First-principles data

Calculations on HgPo (mercury polonide) in P3121 with DFT-HSE06 yield a lattice parameter along the a axis of 4.797 Å and a lattice constant c of 10.49 Å. With DFT-r2SCAN, we obtain for an As-on-Ge substitution in GeSi8C in Cm (1 in 4) a lattice parameter along the a axis of 19.33 Å, a cell length b of 3.721 Å, a lattice constant c of 5.198 Å, an average distance from the dopant site to its 4 nearest neighbors of 2.410 Å and a volume change per atom of -0.119 %. With DFT-r2SCAN, we obtain for Zr substituting for Sc in Rb2YScSe4 in P2/m (1 in 4) a lattice parameter along the a axis of 7.147 Å, a cell length b of 4.127 Å, a lattice constant c of 8.270 Å, an average distance from the dopant site to its 6 nearest neighbors of 2.794 Å and a volume change per atom of 0.068 %. Calculations on an Ir-on-Be substitution in zinc blende beryllium selenide in F-43m (1 in 27) with DFT-r2SCAN yield a lattice parameter along the a axis of 5.186 Å, an average distance from the dopant site to its 4 nearest neighbors of 2.430 Å and a volume change per atom of 1.399 %. Calculations on Y2Au2Pb in P42/mnm with DFT-r2SCAN yield a lattice parameter along the a axis of 8.019 Å, a lattice constant c of 7.437 Å, a ρ_calc of 10.82 g/cm^3, a mean nearest-neighbour distance of 2.968 Å and a min. internuclear distance of 2.848 Å. With DFT-r2SCAN, we obtain for Mo3As in Pm-3n a lattice parameter along the a axis of 4.942 Å, a ρ_calc of 9.983 g/cm^3, a mean nearest-neighbour distance of 2.544 Å and a mean bond length at the As site for 12-fold coordination of 2.763 Å. With DFT-r2SCAN, we obtain for Co4NbTi5 in P4/mmm a lattice parameter along the a axis of 2.985 Å, a lattice constant c of 15.94 Å, a ρ_calc of 6.641 g/cm^3, a mean nearest-neighbour distance of 2.613 Å and a min. internuclear distance of 2.577 Å. With DFT-r2SCAN, we obtain for a Ca-on-Mo substitution in MoAs2 (molybdenum diarsenide) in C2/m (8.33% Ca) a lattice parameter along the a axis of 9.170 Å, a cell length b of 3.351 Å, a lattice constant c of 7.785 Å, an average distance from the dopant site to its 11 nearest neighbors of 2.921 Å and a volume change per atom of 2.536 %.